H_fcc/Ru(0001) at θ_H = 1, N atom (bonded to 2 C and Hf; N-C 1.45 Å, N-Hf 2.05 Å; one of 2 alike) of intact adsorbed Hf(NMe2)4, coverage 0.99 per nm²; r2SCAN+rVV10 (remark: partly dissociated, with a bond stretched by over 18%; a bond of the surface opens); vertical offset Δz from the highest non-H atom of the pre-adsorption surface 4.0 Å
clean RuAl(110), F atom (bonded to W, and to Al of the surface; F-W 2.05 Å, F-surface Al 1.89 Å; one of 2 alike) of intact adsorbed WF6, coverage 1.00 per nm²; r2SCAN+rVV10 (remark: partly dissociated, with a bond stretched by over 18%; at best metastable, as a reacted form is lower); vertical offset Δz from the highest non-H atom of the pre-adsorption surface 2.0 Å
clean Ir(111), F atom (bonded to S; F-S 1.67 Å; one of 2 alike) of intact adsorbed SF4, coverage 0.98 per nm²; r2SCAN+rVV10 (remark: at best metastable, as a reacted form is lower); vertical offset Δz from the highest non-H atom of the pre-adsorption surface 2.6 Å
Mo(110)-(2×1) with 0.5 ML of O in threefold hollow sites, O atom (bonded to C; O-C 1.13 Å) of intact adsorbed Mo(CO)6, coverage 0.89 per nm²; r2SCAN+rVV10 (remark: at best metastable, as a reacted form is lower); vertical offset Δz from the highest non-H atom of the pre-adsorption surface 3.7 Å
clean α-Al2O3(0001) slab, F atom (bonded to Si, and to Al of the surface; F-Si 1.89 Å, F-surface Al 1.76 Å) of intact adsorbed SiF4, coverage 0.73 per nm²; r2SCAN+rVV10 (remark: partly dissociated, with a bond stretched by over 18%; a bond of the surface opens); vertical offset Δz from the highest non-H atom of the pre-adsorption surface 2.2 Å
hydroxyl-covered monoclinic HfO2(-111) with OH densities of 2.3 nm⁻² (terminal) and 2.3 nm⁻² (bridging), Hf atom (in C9H17HfN2; bonded to 2 N and 5 C, and to 2 O of the surface) of the adsorbed product of the step O-H* + HfCp(NMe2)3 → O-Hf(C5H5)(NMe2)2* + HNMe2, coverage 0.76 per nm²; r2SCAN+rVV10 (remark: the product may have lower forms); vertical offset Δz from the highest non-H atom of the pre-adsorption surface 1.0 Å
clean Si(100)-p(2×2) with buckled dimers, O atom (bonded to C, and to Si of the surface; O-C 1.31 Å, O-surface Si 1.83 Å) of intact adsorbed W(CO)6, coverage 0.85 per nm²; r2SCAN+rVV10 (remark: at best metastable, as a reacted form is lower); vertical offset Δz from the highest non-H atom of the pre-adsorption surface 1.3 Å
clean TiN(100), O atom (bonded to C, and to Ti of the surface; O-C 1.17 Å, O-surface Ti 2.45 Å; one of 3 alike) of intact adsorbed W(CO)6, coverage 0.86 per nm²; r2SCAN+rVV10; vertical offset Δz from the highest non-H atom of the pre-adsorption surface 2.3 Å
clean (001) face of TiSi2 in the C54 structure, Al atom (bonded to 3 Cl, and to 2 Si and 2 Ti of the surface) of intact adsorbed AlCl3, coverage 0.64 per nm²; r2SCAN+rVV10 (remark: the thin slab distorts; the surface is metastable, as it has a lower form; at best metastable, as a reacted form is lower; a bond of the surface opens); vertical offset Δz from the highest non-H atom of the pre-adsorption surface 1.3 Å
OH/H-terminated GaAs(110) (one OH on each top-layer Ga, one H on each top-layer As), Cl atom (in Cl3Hf; bonded to Hf; Cl-Hf 2.36 Å) of the adsorbed product of the step O-H* + HfCl4 → O-HfCl3* + HCl, coverage 0.74 per nm²; r2SCAN+rVV10 (remark: the surface is metastable, as it has a lower form; the product may have lower forms); vertical offset Δz from the highest non-H atom of the pre-adsorption surface 3.1 Å
bare NiSi (010) substrate (Pnma axes, b < a, c), Cl atom (bonded to Ta, and to Ni of the surface; Cl-Ta 2.44 Å, Cl-surface Ni 2.31 Å) of intact adsorbed TaCl5, coverage 0.89 per nm²; r2SCAN+rVV10 (remark: the thin slab distorts; the surface is metastable, as it has a lower form; at best metastable, as a reacted form is lower); vertical offset Δz from the highest non-H atom of the pre-adsorption surface 2.5 Å
clean surface of InGaZnO4 in the amorphous phase, Cl atom (bonded to Si; Cl-Si 2.09 Å; one of 2 alike) of intact adsorbed SiCl4, coverage 0.86 per nm²; r2SCAN+rVV10 (remark: one small patch, and a learned potential made the glass; at best metastable, as a reacted form is lower); vertical offset Δz from the highest non-H atom of the pre-adsorption surface -0.4 Å
bare Ta(110), Cl atom (bonded to 3 Ta of the surface; Cl-surface Ta 2.52 to 2.72 Å) of reacted AlCl3 (split into Al (on Ta) and 3 × Cl (on Ta)), coverage 0.81 per nm²; r2SCAN+rVV10 (remark: other products may be lower); vertical offset Δz from the highest non-H atom of the pre-adsorption surface 1.8 Å
clean W(110), C atom (bonded to 3 F and C; C-F 1.33 to 1.39 Å, C-C 1.50 Å) of intact adsorbed hexafluoroacetylacetone (enol), coverage 0.88 per nm²; r2SCAN+rVV10; vertical offset Δz from the highest non-H atom of the pre-adsorption surface 3.0 Å
clean NiAl(110), F atom (bonded to W, and to Al of the surface; F-W 2.07 Å, F-surface Al 1.86 Å; one of 2 alike) of intact adsorbed WF6, coverage 1.08 per nm²; r2SCAN+rVV10 (remark: partly dissociated, with a bond stretched by over 18%; may be in another magnetic state; at best metastable, as a reacted form is lower); vertical offset Δz from the highest non-H atom of the pre-adsorption surface 2.0 Å
α-cristobalite SiO2(101) with 4.9 single silanols per nm², Cl atom (bonded to Ta; Cl-Ta 2.25 Å) of intact adsorbed TaCl5, coverage 0.61 per nm²; r2SCAN+rVV10; vertical offset Δz from the highest non-H atom of the pre-adsorption surface 4.0 Å